DFT results

compound, space group, case, functional, shear modulus μ [GPa], Young modulus [GPa]
RuV2, I4/mmm, -, r²SCAN, 113, 296
Rb2GeAs2, Ibam, -, r2SCAN+rVV10, 9, 23
ordered Cd0.625Zn0.375Se0.5S0.5, P-4, -, r²SCAN, 21, 56
MnNaO2, Cmcm, -, r2SCAN+U, 63.1, 157
InPt2Y, Fm-3m, -, r²SCAN, 22, 63
LiAgO2, C2/m, -, r2SCAN+rVV10, 39, 101
Ni4B3, C2/c, -, r²SCAN, 101.3, 266
Ta4CoRu3, Im-3m, -, r²SCAN, 52, 145
MoEuN2, R-3m, -, PBE, 122, 307
TiVP, P-62m, -, r²SCAN, 120, 295
Ca2Mn3O8, C2/m, -, r²SCAN, 64, 167
FeGaO5P, C2/m, -, r²SCAN, 43, 110
Fe2ErB2, I4/mmm, -, PBE, 88, 214
GaNiEu, Pnma, -, r²SCAN, 26, 70
SnMgY, I4/mmm, -, r²SCAN, 42.4, 103
Ag4CaSi2, Cmmm, no spin, r²SCAN, 34, 91